Computed values

According to r2SCAN+U, Co2Sc2O7 (No. 88) has a bulk modulus K of 229 GPa. At the HSE06 level, KSbO3-type Bi3Ru3O11 shows a DOS effective mass m_d* of the conduction band of 5.4 m_e, a 300 K effective density of conduction-band states N_C of 3.2e+20 cm⁻³, a valence-band hole effective mass of 0.99 m_e, a m*_DOS,h of 0.67 m_e and a hole effective density of states (Nv) at 300 K of 1.4e+19 cm⁻³. According to r2SCAN, YbBPO5 (No. 154) has an effective mass of electrons in the (001) plane of 0.49 m_e and an electron effective mass along the c axis of 0.45 m_e. At the HSE06 level, Y3Te2S (C2/m) shows a calculated band gap including spin-orbit coupling of 0.00 eV. According to r2SCAN, TiNbGe2Sb2 (P4mm) has an electronic density of states at the Fermi level N(E_F) of 0.33 per eV per atom. At the r2SCAN + SOC level, Ag3SnCl7 (No. 8) shows a spin splitting of the valence band of 0.00 meV and a conduction-band spin splitting of 0.00 meV. According to r2SCAN, V2MoRh (No. 63) has a Curie temperature of 170 K, a mean-field ordering temperature of 199 K, a Curie-Weiss temperature θ_CW of 199 K and a bandwidth of spin-wave excitations of 277 meV. At the r2SCAN level, Ba2Pd6AlGe (C2/m) shows a free-carrier plasma energy without interband screening of 2.98 eV, a lowest unscreened intraband plasma energy over electric-field directions of 2.53 eV, a solar absorptivity of the opaque material of 48 %, a daylight transmittance of a 10 nm film of 25 %, a spectral width of the hyperbolic regime of 0.00 eV and a mean imaginary part of the interband dielectric function from 800 to 2500 nm of 23.